DFT (LDA) run on Ru2B3 [P6_3/mmc] finished: crystallographic density D_x = 8.59 g/cm3, formation energy with respect to competing phases = -33 meV atom⁻¹, density of states at the Fermi level = 0.19 per eV per atom; vs experiment: density = 8.32 g/cm³ (hexagonal, theoretical density from lattice)